- a free-standing (101) film of 6 cation layers cut from tetragonal (P42/nmc) HfO2, indexed on a 3.6 × 3.6 × 5.2 Å cell, bare, doped with 1 Ti for Hf per 45 Å² cell, dopants in the second cation layer: r2SCAN on r2SCAN+rVV10 geometries (remark: not checked against measurements; the doped film is only metastable) solution energy (taking up rutile TiO2 and giving off monoclinic HfO2) 0.097 eV per Ti, change on doping in the vacuum-level step (face near the dopants minus far face) 0.01 eV
- a free-standing (101) film of 6 cation layers cut from tetragonal (P42/nmc) ZrO2, indexed on a 3.6 × 3.6 × 5.2 Å cell, bare, doped with 1 Ti for Zr per 45 Å² cell, dopants in the second cation layer: LDA on r2SCAN+rVV10 geometries (remark: not checked against measurements) solution energy (taking up rutile TiO2 and giving off monoclinic ZrO2) 0.159 eV per Ti, change on doping in the vacuum-level step (face near the dopants minus far face) -0.01 eV
- vacuum-separated Hf0.5Zr0.5O2 (001) slab containing 6 cation planes and constructed from the non-centrosymmetric orthorhombic structure (space group Pca2_1), polar axis c, Hf and Zr in alternate planes, 1×2 cell, with 2 × (OH⁻ added on the positive face and H⁺ added on the negative face), doped with 1 Ti for Hf per 53 Å² cell, dopants in the outermost cation layer at the polarization's positive face: r2SCAN+rVV10 (remark: not checked against measurements) solution energy (taking up rutile TiO2 and giving off monoclinic HfO2) -0.696 eV per Ti